Computed values

rock-salt NaCl [Fm-3m], (001) surface, 11.2 Å film by PBE -> ionization potential 6.75 eV [lab value: NaCl (Fm-3m): ionisation energy 9 eV]